| Compound | Space group | Theory | Remark | Result |
|---|---|---|---|---|
| InAlGa2As2Sb2 | Pm | PET-OMAD-S (machine-learned potential) | - | shear modulus (Hill average) 27.08 GPa; Young's modulus (Hill average) 69.54 GPa; highest zone-centre vibration of the computed cell 327.3 cm⁻¹; energy of mixing from InGa3As2Sb2 and InAl3As2Sb2 in the Pm structure 1.706 meV/atom |
| Al2CoRu | P4/mmm | PBE | - | shear modulus (Hill average) 115.8 GPa; Young's modulus (Hill average) 289.0 GPa; energy of mixing from AlRu and AlCo in the Pm-3m structure -9.057 meV/atom; Poisson's ratio (Hill average) 0.248; longitudinal speed of sound in a polycrystal 7.020 km/s; transverse speed of sound in a polycrystal 4.066 km/s |
| Hg2ZnCdTe4 | I-42m | PBEsol | doubtful | shear modulus (Hill average) 13.39 GPa; Young's modulus (Hill average) 36.40 GPa; Poisson's ratio (Hill average) 0.359; longitudinal speed of sound in a polycrystal 2.970 km/s; transverse speed of sound in a polycrystal 1.392 km/s; elastic Debye temperature 145.8 K |
| SbAsI6 | R3 | MACE-MPA-0+D3(BJ) (machine-learned potential) | - | shear modulus (Hill average) 10.05 GPa; Young's modulus (Hill average) 23.61 GPa; highest zone-centre vibration of the computed cell 196.0 cm⁻¹; energy of mixing from SbI3 and AsI3 in the R-3 structure 2.621 meV/atom; Poisson's ratio (Hill average) 0.175 |
| BaCa5 | C2/m | SevenNet-l3i5 (machine-learned potential) | - | shear modulus (Hill average) 6.42 GPa; Young's modulus (Hill average) 16.73 GPa; Poisson's ratio (Hill average) 0.304; longitudinal speed of sound in a polycrystal 3.322 km/s; transverse speed of sound in a polycrystal 1.764 km/s; elastic Debye temperature 164.6 K |
| RuNiSi2 | Pmn21 | SevenNet-0 (machine-learned potential) | - | shear modulus (Hill average) 53.28 GPa; Young's modulus (Hill average) 144.3 GPa; Poisson's ratio (Hill average) 0.354; longitudinal speed of sound in a polycrystal 5.863 km/s; transverse speed of sound in a polycrystal 2.784 km/s; elastic Debye temperature 396.2 K |
| In4Ga2ScAlN8 | C2 | GFN1-xTB (tight binding) | - | shear modulus (Hill average) 33.89 GPa; Young's modulus (Hill average) 89.78 GPa; highest zone-centre vibration of the computed cell 551.5 cm⁻¹; Poisson's ratio (Hill average) 0.325; longitudinal speed of sound in a polycrystal 4.667 km/s; transverse speed of sound in a polycrystal 2.378 km/s |
| Cd2ZnO3 | C2/m | MACE-MPA-0 (machine-learned potential) | - | shear modulus (Hill average) 47.90 GPa; Young's modulus (Hill average) 128.5 GPa; highest zone-centre vibration of the computed cell 430.1 cm⁻¹; Poisson's ratio (Hill average) 0.341; longitudinal speed of sound in a polycrystal 5.142 km/s; transverse speed of sound in a polycrystal 2.524 km/s |